Calculated properties

[r2SCAN+U] K2WCl2F4 (No. 12): electron density of states mass = 13 m_e, effective density of conduction states at 300 K = 1.2e+21 per cm³, distance to the next conduction band of its spin = 0.98 eV, hole mass = 24 m_e, hole density of states mass = 11 m_e, effective density of valence states at 300 K = 8.9e+20 per cm³
[DFT-r2SCAN] Na2MgPt2O6 (No. 12): cohesive energy with spin-orbit coupling = 4.34 eV/atom
[DFT-r2SCAN] Ir6Zn5Sn (Immm): mean Bader basin volume (Ir) = 18.0 Å³, mean Bader basin volume (Zn) = 9.7 Å³, mean Bader basin volume (Sn) = 12.7 Å³
[r2SCAN+U+rVV10] RbAg2MoBr8 (No. 2): formation energy = -0.74 eV per atom
[DFT-HSE06] Ca3SbP (C2/m): calculated band gap = 1.31 eV
[DFT-HSE06] Cs2LiVS4 (No. 70): calculated least direct gap = 2.54 eV, calculated band gap with spin-orbit coupling = 2.54 eV
[DFT-r2SCAN] Rh2CrSn (No. 123): absorption of a small sphere in water (400 to 700 nm) = 15 μm²/μm³, absorption of a small sphere in water (700 to 1350 nm) = 4.1 μm²/μm³
[r2SCAN+rVV10] CuMgScTe3 (No. 11): quadrupole coupling size (Mg) = 2.43 MHz, highest NQR line (Mg) = 0.654 MHz, field gradient Vzz (Sc) = 0.59 ×10²¹ V/m², field gradient's asymmetry (Sc) = 0.53, quadrupole coupling size (Sc) = 3.13 MHz, highest NQR line (Sc) = 0.650 MHz
[DFT-r2SCAN] Co3Ta2S8 (No. 55): site moments (Ta) = -0.07 μB
[DFT-r2SCAN] Mg3MnAu6 (No. 11): nearest neighbours (Mn–Au) = 2.72 Å, nearest neighbours (Mg–Au) = 2.74 Å, nearest neighbours (Au–Au) = 2.85 Å
[DFT-r2SCAN] PbAsO2Cl (No. 19): electrons per atom (filled shells, Pb 6s) = 1.9, band centre from the valence band top (filled shells, Pb 6s) = -5.47 eV, electrons per atom (filled shells, Pb 6p) = 1.0, band centre from the valence band top (filled shells, Pb 6p) = -2.67 eV, electrons per atom (filled shells, As 4s) = 1.4, band centre from the valence band top (filled shells, As 4s) = -6.94 eV
[DFT-r2SCAN] CaRhTeO6 (No. 149): bulk over shear modulus = 2.03, longitudinal sound speed = 5.97 km/s, transverse sound speed = 3.25 km/s, mean sound speed = 3.63 km/s, Debye temperature = 460 K, minimum lattice thermal conductivity = 1.3 W/(m K)